Ba₂PbSn₃O₉ (space group P4/mmm), under 2.5 GPa; mBJ (remark: doubtful); hole mass (harmonic mean over directions): 1.742 m_e
H4MgCdO4, sheet, +4% biaxial strain in its plane; DFT (PBE) (remark: doubtful); hole mass (harmonic mean over directions): 1.461 m_e
BaSr₂TiCrO₈ (space group R3m); DFT (PBEsol) (remark: doubtful); hole mass (harmonic mean over directions): 3.545 m_e
LaLuAl₂O₆ (space group R32), (0001)-plane biaxial strain: +1.2%; rSCAN; hole mass (harmonic mean over directions): 0.955 m_e